## antipolar orthorhombic (Pbca) Hf0.5Zr0.5O2 with Si on 3.12% of the cation sites and uncompensated vacancies on 3.12% of the O sites, stress-free, one quasi-random Zr16Hf15SiO62 cell
HSE06 on r²SCAN+rVV10 geometries results
remark: not checked against measurements; an electronic state is unsure
energy relative to the polar orthorhombic Pca2_1 phase: 5.3 meV per formula unit

## Ca/Ta co-doped tetragonal Hf0.5Zr0.5O2 (P42/nmc) with 3.12% Ca and 6.25% Ta on the cation sites, fully relaxed Zr15Hf14Ta2CaO64 supercell, one special quasi-random structure
HSE06 on r²SCAN+rVV10 geometries results
remark: the same calculation in r2SCAN+rVV10 missed its lab check; the tetragonal cell is distorted, and is tetragonal only on average
energy relative to the polar orthorhombic Pca2_1 phase: 39.7 meV per formula unit

## tetragonal (P42/nmc) Hf0.5Zr0.5O2:Y,F with Y at a cation-site fraction of 3.12% and F at an anion-site fraction of 1.56%, fully relaxed Zr16Hf15YO63F supercell, one special quasi-random structure
HSE06 on r²SCAN+rVV10 geometries results
remark: the same calculation in r2SCAN+rVV10 missed its lab check
energy relative to the polar orthorhombic Pca2_1 phase: 53.4 meV per formula unit

## tetragonal polymorph of Hf0.25Zr0.75O2 (P42/nmc) with titanium replacing 6.25% of the host cations, fully relaxed Zr23Hf7Ti2O64 supercell, one special quasi-random structure
HSE06 on r²SCAN+rVV10 geometries results
remark: the same calculation in r2SCAN+rVV10 missed its lab check
energy relative to the polar orthorhombic Pca2_1 phase: 28.5 meV per formula unit

## antipolar orthorhombic (Pbca) HfO2 with Sr on 6.25% of the cation sites and compensating vacancies on 3.12% of the O sites, the dopants filling adjacent cation planes in turn normal to the polar phase's c axis, no external stress, supercell composition Hf30Sr2O62
DFT-r2SCAN results
remark: not checked against measurements
energy relative to the polar orthorhombic Pca2_1 phase: -7.8 meV per formula unit

## ZrO2 in the antipolar Pbca structure, dual-substituted on the cation sublattice with 6.25% Ca and 12.5% Nb, fully relaxed Zr26Nb4Ca2O64 supercell, one special quasi-random structure
DFT (LDA) results
remark: not checked against measurements
energy relative to the polar orthorhombic Pca2_1 phase: -10.3 meV per formula unit

## monoclinic P21/c ZrO2 co-doped with Ca (6.25%) and Mo (6.25%) on the cation sublattice, fully relaxed Zr28Ca2Mo2O64 supercell, one special quasi-random structure
DFT-PBEsol results
remark: not checked against measurements
energy relative to the polar orthorhombic Pca2_1 phase: -39.5 meV per formula unit

## non-polar orthorhombic (Pbcn) ZrO2 with S on 6.25% of the anion sites, no external stress, supercell composition Zr32O60S4
DFT-r2SCAN results
remark: not checked against measurements
energy relative to the polar orthorhombic Pca2_1 phase: 13.5 meV per formula unit

## tetragonal (P42/nmc) HfO2 with Y on 12.5% of the cation sites and W on 6.25% of the cation sites, stress-free, one quasi-random Hf26Y4W2O64 cell
DFT-r2SCAN results
remark: the same calculation in r2SCAN+rVV10 missed its lab check; the tetragonal cell is distorted, and is tetragonal only on average
energy relative to the polar orthorhombic Pca2_1 phase: 0.5 meV per formula unit

## monoclinic (P21/c) Hf0.5Zr0.5O2 with La on 6.25% of the cation sites and P on 6.25% of the cation sites, stress-free, one quasi-random Hf14Zr14La2P2O64 cell
HSE06 on r²SCAN+rVV10 geometries results
remark: not checked against measurements; the polar phase is strongly distorted; a more distorted form of the stress-free polar phase is lower
energy relative to the polar orthorhombic Pca2_1 phase: -86.3 meV per formula unit

## vacancy-compensated HfO2:La (space group P42/nmc, 12.5 at.% La on a cation basis, 3.12% of O sites empty, dopants successively filling neighboring cation planes ⊥ b of the polar phase), no external stress, supercell composition Hf28La4O62
DFT (LDA) results
remark: the same calculation in r2SCAN+rVV10 missed its lab check; the tetragonal cell is distorted, and is tetragonal only on average
energy relative to the polar orthorhombic Pca2_1 phase: -20.8 meV per formula unit

## Al/Mo co-doped tetragonal HfO2 (P42/nmc) with 6.25% Al and 3.12% Mo on the cation sites, fully relaxed Hf29Al2MoO64 supercell, one special quasi-random structure
HSE06 on r²SCAN+rVV10 geometries results
remark: the same calculation in r2SCAN+rVV10 missed its lab check; the tetragonal cell is distorted, and is tetragonal only on average
energy relative to the polar orthorhombic Pca2_1 phase: 4.0 meV per formula unit